crystal	symmetry	case	functional	remark	result
Si(100)-(2×1), with one Br on each dimer atom	-	O atom (in Cl2MoO2; bonded to Mo) of reacted MoO2Cl2 (turned into BrCl2MoO2 (with Br from the slab, on Si)), coverage 0.85 per nm²	r2SCAN ΔSCF on r2SCAN+rVV10 geometries	not checked against measurements; other products may be lower; less sure, as electrons probably drifted into a level that the hole pulls down	core-level O 1s binding-energy shift (relative to O bonded to Mo in gaseous MoO2Cl2) -1.88 eV; final-state (screening) part of the O 1s shift (relative to O bonded to Mo in gaseous MoO2Cl2) -2.52 eV
the reaction AlI2* → AlI* + I* on Al/Cu-terminated θ-CuAl2(101)	-	-	harmonic transition-state theory on r2SCAN+rVV10//rev-vdW-DF2	the same calculation in rev-vdW-DF2 missed its lab check on barriers	log10 of the forward rate constant in s⁻¹ (200 °C) 10.5; log10 of the forward rate constant in s⁻¹ (300 °C) 10.9; log10 of the forward rate constant in s⁻¹ (400 °C) 11.1; log10 of the backward rate constant in s⁻¹ (300 °C, per site at unit coverages) 7.8
amorphous In-Ga-O with In:Ga = 1:2	-	O atom (neighbours Ga at 1.86 Å (which has 4 O), In at 2.09 Å (5 O), Ga at 2.12 Å (5 O), In at 2.26 Å (6 O)), pristine structure from quench run 4, 1 eV line broadening, absolute energy scale set by the measured peak of ZnO	r2SCAN with a full core hole	not checked against measurements; a learned potential made the glass	peak cross-section of the O K-edge absorption (1st of 4 peaks) 1.07 Mb; peak cross-section of the O K-edge absorption (2nd of 4 peaks) 0.82 Mb; peak cross-section of the O K-edge absorption (3rd of 4 peaks) 0.94 Mb; peak cross-section of the O K-edge absorption (4th of 4 peaks) 0.37 Mb
clean wz-ZnO(10-10) surface	-	surface O atom (bonded to 3 Zn, and to Zr of the adsorbate; 0.1 Å above the adsorbate-free surface's top heavy atom; one of 2 alike) beside the adsorbed product of the step ZrCp(NMe2)3 → Zr(C5H5)(NMe2)2* + NMe2*, surface concentration Γ = 0.75 nm⁻²	PBEsol ΔSCF on r2SCAN+rVV10 geometries	its lab check passed, but had no case like this; the product may have lower forms	core-level O 1s binding energy (from the vacuum level of the adsorbate-free surface, calibrated to one measured line) 535.66 eV; core-level O 1s binding-energy shift (relative to the substrate's own line) 0.04 eV
substitutional Ir at the Ni site 0.7 Å below the Si-terminated NiSi2(111) surface	-	-	rev-vdW-DF2	this method missed its lab check on pure metals	substitution energy (Ir taken from solid Ir, Ni returned to ferromagnetic solid Ni) -0.38 eV; segregation energy (from the like site 3.8 Å deep, negative if this site is favored) 0.18 eV
hydroxylated α-cristobalite SiO2(101) with 4.9 single silanols per nm²	-	reaction O-VCl3* + NH3 → O-VCl2(NH2)* + HCl (co-reactant's ligand exchange; following O-H* + VCl4 → O-VCl3* + HCl; the grafted V is bonded to one O and one OH of the surface), in-plane supercell area 1.63 nm²	rev-vdW-DF2//r2SCAN+rVV10	r2SCAN+rVV10 missed its lab check on barriers; a lower path may exist	activation barrier (from the adsorbed state) 1.66 eV; transition-state energy (relative to the separated reactants) 0.40 eV; reverse barrier (from the adsorbed products) 0.12 eV; overall barrier (largest rise from any state to a later one, desorption included) 1.78 eV
hydroxylated hexagonal La2O3(0001) surface with 10.0 OH/nm²	-	reaction O-AlCl2* + H2O → O-AlCl(OH)* + HCl (co-reactant's ligand exchange; following O-H* + AlCl3 → O-AlCl2* + HCl; the grafted Al is bonded to one O and one OH of the surface), in-plane supercell area 1.20 nm²	r2SCAN+rVV10	not checked against measurements; other bonds change too	reaction energy (from the separated reactants to the separated products) 0.43 eV; reaction energy (from the separated reactants to the adsorbed products, before desorption) 0.13 eV; desorption energy of the gaseous product 0.29 eV
MgSiO3 with an amorphous structure	-	reaction Si-O + HBr → Si-Br + H-O of one molecule with one Si-O bond, for cleavage of an individual 1.64 Å Si–O bond chosen for a low-lying transition state, target Si bearing 4 O, departing O shared by 1 Si and 2 Mg at 116° and 134° to that bond	PBE0-D3(BJ) on r2SCAN+rVV10 geometries	a learned potential made the glass; the highest of 2 saddles; a higher saddle may lie on the way	theoretical gap of the cell at Γ (at the transition state) 6.26 eV
surface step Ir(CH2CHCH2)(CO)3* + O* → Ir(CH2CHCH2)(CO)2* + CO2* on an Ir(211) slab carrying 7.7 preadsorbed O atoms per nm²	-	slab cell with a surface area of 1.82 nm²	r2SCAN+rVV10//rev-vdW-DF2	the same calculation in rev-vdW-DF2 missed its lab check on clean surfaces' barriers; an adsorbed state may be short-lived; it may split as it lands; the barrier may be too high, as the path starts above the reactants' lowest state; a lower path, on which other bonds change too, may exist	activation barrier from the separately adsorbed reactants 0.91 eV
bilayer of GaSe-type GaInS2 (S-In-Ga-S from the bottom) on SnSe2 sliding from AbC AbbA to AbC BccB stacking	-	bottom-up stacking notation, uppercase anions, strained into a commensurate 1×1 cell	DFT-LDA	not checked against measurements	peak interlayer shear stress (out of AbC AbbA stacking) 383 MPa
unmodified β-Ga2O3(010) surface	-	ligand transfer O* + Hacnac → O-H* + acnac* (acnac = 4-iminopent-2-en-2-olate), which hands acnac to a top Ga atom (originally bonded to 3 O), 1.37 nm² slab cell	ωB97M-V//r2SCAN+rVV10	not checked against measurements; the surface is metastable, as it has a lower form	adsorption energy before reaction (negative if bound) -2.64 eV; reaction energy (from the separated reactants to the product) -3.06 eV; reaction energy (from the separated reactants to the product, in the surface's lowest form found) -4.01 eV
gaseous Fe(OH)2	-	name: dihydroxoiron	binary-encounter-Bethe (BEB) theory on G0W0 levels//ωB97X-D3(BJ)	not checked against measurements	peak total electron-impact ionization cross section 8.08 Å²; electron energy at the peak of the ionization cross section 98 eV
amorphous In-Ga-Zn oxide (In:Ga:Zn = 4:1:1)	-	12 Zn atoms, defect-free, quenched sample 7	DFT (r2SCAN)	not checked against measurements; a learned potential made the glass	mean initial-state Zn 1s binding-energy shift (of the 8 bonded to 4 O, relative to the mean of all) 0.04 eV; mean initial-state Zn 1s binding-energy shift (of the 3 bonded to 5 O, relative to the mean of all) -0.26 eV
B-Nb2O5	C2/c	B on O's site, on the 8f site with 2 Nb neighbours at a mean 1.94 Å	hybrid DFT (HSE06)	a lower state may be missing; an unsure finite-size correction	zero phonon line (hole capture at charge +4) 3.26 eV; relaxation energy (hole capture at charge +4) 0.96 eV; mean phonon energy (hole capture at charge +4) 93 meV; lower bound on the Huang Rhys factor (hole capture at charge +4) 10.3; classical barrier to nonradiative capture (hole capture at charge +4) 1.39 eV; emission peak if radiative (hole capture at charge +4) 2.30 eV
loss of one H atom from adsorbed CH3N(CH3)CH2CH2NCH3 to the surface, forming CH3N(CH3)CH2CH2NCH2* and H*, on Al-terminated NiAl(100)	-	-	RPBE//rev-vdW-DF2	not checked against measurements	reaction energy (each species adsorbed separately) -0.33 eV
PdSi (palladium monosilicide)	Pnma, orthorhombic	isolated 0.61 nm thick (001) slab, 8-atomic-layer slab, both surfaces Si-terminated, unrelaxed spacing of 0.73 Å to the subsurface Pd layer, T = 300 K, transport along [100]	PBEsol + non-self-consistent spin-orbit coupling on rescaled r2SCAN geometries	not checked against measurements	ballistic conductance per width 2.76 G₀/nm; ballistic conductance per cross-sectional area 0.351 ×10¹⁵ S/m²; ratio to the bulk's ballistic conductance per area 0.584; ratio to the bulk's conductivity (at the same constant relaxation time) 0.236
bilayer of GaSe-type Ga2SeTe (Te-Ga-Ga-Se from the bottom) on ZrSe2 in AbC BccB stacking	-	bottom-up stacking notation, uppercase anions, strained into a commensurate 1×1 cell	DFT-LDA	not checked against measurements; rough, as the gap is nearly or fully closed	valence band maximum relative to the vacuum above -5.177 eV; conduction band minimum relative to the vacuum above -5.303 eV
non-crystalline ZrO2 layer over a non-crystalline Al2O3 underlayer	-	Zr atom (bonded to 6 O at 2.03 to 2.22 Å; 3.3 Å from the defect's centre; 3.7 Å into the amorphous ZrO2 from the interface) at an O vacancy (charge -2; 4.2 Å into the amorphous ZrO2 from the interface) in a stack	PBEsol ΔSCF on HSE06 geometries	atoms' shifts narrowly missed their lab check; one small model of the interface	core-level Zr 3d binding-energy shift (relative to the mean line inside the amorphous ZrO2 without the defect) -1.55 eV; initial-state part of the Zr 3d shift (relative to the mean line inside the amorphous ZrO2 without the defect) -0.81 eV; final-state (screening) part of the Zr 3d shift (relative to the mean line inside the amorphous ZrO2 without the defect) -0.74 eV
Ru(0001), with a quarter layer of O in hcp hollows (2×2)	-	S atom (bonded to 4 F, and to 2 Ru of the surface) of intact adsorbed SF4, coverage 0.99 per nm²	r2SCAN+rVV10	at best metastable, as a reacted form is lower; a bond of the surface opens	shortest bond length S-F 1.61 Å; longest bond length S-F 1.84 Å; bond length S-Ru (to the surface) 2.35 Å; height above the adsorbate-free surface's top heavy atom 0.8 Å
N-on-O substitutional defect near the amorphous SiO2/amorphous InGaZnO4 heterointerface	-	at a depth of 3.0 Å in amorphous InGaZnO4 from interface 1, with 1 Ga, 1 In and 2 Zn nearest neighbors	HISS	one site in one model; a metastable level in HSE06; includes a wider rearrangement of the stack; not converged with the cell's size; its depth differs with its charge; the same calculation in HSE06 missed its lab check	transition level above valence band of amorphous InGaZnO4 (+2/+1) 1.63 eV
In2O3 (Ia-3) with Te on 3.12% of the In sites (9.5×10²⁰ cm⁻³)	-	periodic array of neutral dopants, site beside 6 O, at the undoped r2SCAN lattice, site symmetry 3, no spin-orbit coupling	TASK on r2SCAN geometries	the same calculation in HSE06 missed its lab check; another form is close in energy, and other methods may prefer it	Fermi level above the valence band edge 3.847 eV; rise of the absorption edge 1.193 eV; optical effective mass of the electrons 0.433 m_e; unscreened plasma energy 1.74 eV
GaP (gallium phosphide)	-	Si dopant on a Ga site complexed with a Si dopant on a Ga site, defect charge +1, point group C2v	HSE06 at r2SCAN's lattice	-	mean distance from Si to 4 P neighbours (for the other of the defect's two Si, 64-site cell, one k-point) 2.286 Å; mean distance from Si to 4 P neighbours (for one of the defect's two Si, 64-site cell, one k-point) 2.286 Å
ZnTe	F-43m	P on Zn's site, charge +1, no free-carrier scattering, 1e20 defects/cm³	HSE06 (partly with r2SCAN force constants) + T-matrix and Boltzmann transport	the same calculation in r2SCAN missed its lab check on dopants that give free carriers; the defect's scattering is probably a little low; from a small supercell, whose images affect the defect strongly	lattice thermal conductivity at 300 K (with only the defect's force-constant change) 6.23 W/(m K)
amorphous In-Zn-O with In:Zn = 1:2	-	In atom (bonded to 5 O; 3.98 Å from the defect) at an O vacancy holding one H (charge +1; as H on metal; the missing O was bonded to 1 In and 3 Zn; nearest metals Zn at 1.9 Å, Zn at 1.9 Å, In at 2.4 Å, Zn at 2.8 Å and In at 3.0 Å)	LAK on r2SCAN geometries	such values missed their lab check, which had only other elements; a learned potential made the glass; includes a lasting rearrangement of the glass	quadrupole coupling C_Q of ¹¹⁵In 223 MHz
single quintuple layer of In2SSe2 in the α-In2Se3 type with Se-In-S-In-Se atomic sheets from the bottom	-	in a form with sixfold metals and the middle anion off-centre, on the polar form's lattice	DFT (r2SCAN)	not checked against measurements	energy relative to the polar form 96.80 meV per 5-atom cell
Al3Ni2	P-3m1, trigonal	N interstitial, secondary low-energy site, 4-fold Al coordination of N, distorted Ni sublattice, 1.32 Å off the nearest ideal Ni site	DFT (r2SCAN)	-	Bader charge of N -2.35 e; Bader volume of N 16.2 Å³
wurtzite ZnS containing 16.7 at.% magnesium relative to total cations	-	stress-free, Zn40Mg8S48 SQS supercell, one configuration	r2SCAN+rVV10	not checked against measurements	static permittivity perpendicular to c (at fixed strain) 7.84; static permittivity along c (at fixed strain) 8.32; optical permittivity perpendicular to c 5.09; optical permittivity along c 5.20
gas-phase dissociative ionization e⁻ + 1,2,4,5-C6H2F4 → C6HF4⁺ (SMILES Fc1[c]c(F)c(F)cc1F) + H + 2 e⁻	-	parent molecule: 1,2,4,5-tetrafluorobenzene	CCSD(T)//ωB97X-D3(BJ)	a ground state's spin is unsure	thermochemical threshold energy at 0 K 14.60 eV
bare Ag(111)	-	ordered monolayer of the carboxylic acid C8H8O2 (R-COOH → RCOO* + ½ H2, R = benzyl)	r2SCAN+rVV10 on rev-vdW-DF2 geometries	not checked against measurements; a small difference, which magnifies errors	reaction energy per added molecule (on going from 3.47 to 3.97 per nm², negative if favourable) -0.5 eV; reaction energy per added molecule (on going from 3.97 to 4.63 per nm², negative if favourable) -0.8 eV
CH2CH* → CH2* + CH* on Al/Ru-terminated RuAl(110)	-	-	rev-vdW-DF2	this method missed its lab check	activation barrier from the adsorbed reactant 1.06 eV
interstitially incorporated Mo in amorphous Al3O3N	-	charge +4 e, most stable site in each amorphous cell, cell-averaged	DFT (r2SCAN)	a learned potential made the glass	Bader charge of Mo 1.97 e; net spin moment 2 μB
tantalum at the asymmetric Σ9 (111)/(-1-15)[1-10] tilt boundary in face-centered cubic copper	-	solute coverage of one atom per 1.00 nm²	DFT (r2SCAN)	this method missed its lab check	segregation energy from a substitutional site in bulk Cu (negative if bound) (most stable site) -0.47 eV